{"compound": "CH2CHCH2/Ir(100)", "system": "1.19 nm² surface supercell", "method": "optB88-vdW//rev-vdW-DF2", "E_form per adsorbate (mean, 0.8 nm⁻², reference states CH4(g), H2(g)) [eV]": 1.27, "E_form per adsorbate (mean, 1.7 nm⁻², reference states CH4(g), H2(g)) [eV]": 1.28, "E_form per adsorbate (mean, 2.5 nm⁻², reference states CH4(g), H2(g)) [eV]": 1.28, "E_form per adsorbate (mean, 3.4 nm⁻², reference states CH4(g), H2(g)) [eV]": 1.29, "E_form per adsorbate (mean, 4.2 nm⁻², reference states CH4(g), H2(g)) [eV]": 1.53, "E_form per adsorbate (mean, 5.0 nm⁻², reference states CH4(g), H2(g)) [eV]": 1.87}
{"compound": "an adlayer of Cp on Al-terminated NiAl(100)", "system": "1.0 nm² cell", "method": "optB88-vdW//rev-vdW-DF2", "remark": "not checked against measurements", "E_form per adsorbate (mean, 1.0 nm⁻², reference states CH4(g), H2(g)) [eV]": 3.65, "E_form per adsorbate (mean, 2.0 nm⁻², reference states CH4(g), H2(g)) [eV]": 3.70, "E_form per adsorbate (mean, 3.0 nm⁻², reference states CH4(g), H2(g)) [eV]": 3.74, "E_form per adsorbate (mean, 4.0 nm⁻², reference states CH4(g), H2(g)) [eV]": 4.40}
{"compound": "adlayer of acac on Al/Cu-terminated θ-CuAl2(101)", "system": "1.41 nm² cell, acac: acetylacetonate", "method": "optB88-vdW//rev-vdW-DF2", "remark": "not checked against measurements; the surface itself rearranges", "average formation energy per adsorbate at a coverage of 4.3 nm⁻², relative to gas-phase CH4, H2O and H2 [eV]": 3.76}
{"compound": "F/Ni2Al3(10-11) adlayer system with atomic F on the Al termination", "system": "1.21 nm² surface supercell", "method": "optB88-vdW//rev-vdW-DF2", "remark": "not checked against measurements", "adlayer formation energy per adsorbate at 0.8/nm², with gas-phase F2 as the reference state [eV]": -4.91, "adlayer formation energy per adsorbate at 4.1/nm², with gas-phase F2 as the reference state [eV]": -4.80}
{"compound": "atomic carbon on η2-CuAl(001) with Al/Cu termination, b < c < a axis convention", "system": "1.23 nm² surface supercell", "method": "optB88-vdW//rev-vdW-DF2", "remark": "not checked against measurements", "E_form per adsorbate (mean, 0.8 nm⁻², reference states CH4(g), H2(g)) [eV]": 2.29}